First-principles data

FeIrCu2 (P4mm) was studied in r²SCAN (remark: not the ground state), where its net moment equals 0.8 μB/atom.
Experiment gives ScCo2Sn (Fm-3m) a saturation moment per atom of 0.255 μB (at 4.2 or 5 K). ScCo2Sn (Fm-3m) was studied in OFR2, where its net moment equals 0.3 μB/atom.
Within rev-vdW-DF2, rutile VO2 (P4_2/mnm) ((110) in-plane biaxial strain of +0.75%) is found to have a net moment of 0.3 μB/atom.
Within r²SCAN, Mn3Al (Fm-3m) (remark: not the ground state; doubtful) is found to have a net moment of 1.6 μB/atom.
MgCr2SnO6 (R3) (lattice fixed to that of MnCr2SnO6) was studied in GGA-PBEsol, where its net moment equals 0.6 μB/atom.
Within PBEsol+SOC, AlCoMoNi (Pmmm) is found to have a net moment of 0.3 μB/atom.
Within AM05, A15 V3Ga (Pm-3n) (lattice fixed to that of V3Al) (remark: doubtful) is found to have a net moment of 0.1 μB/atom.
Within GGA-PBEsol, HfMnAuRh (F-43m) (lattice fixed to that of HfMnRuRh) is found to have a net moment of 1.0 μB/atom.